Calculated properties

DFT (r2SCAN) gives a H interstitial defect in Zr7N8 [P-1, #2] an interstitial hydrogen binding energy of -0.38 eV, an effective volume of one added hydrogen atom of 1.6 Å3 and a net cell magnetic moment change ΔM for one added H atom of 0.00 μ_B.
DFT (r2SCAN) predicts that a H interstitial defect in Ni7Pt3 [Pmm2, #25] has an interstitial hydrogen binding energy of -0.09 eV, an effective volume of one added hydrogen atom of 1.7 Å3, a net cell magnetic moment change ΔM for one added H atom of -0.52 μ_B and a loss of net moment upon insertion of a single hydrogen atom of 0.52 μ_B.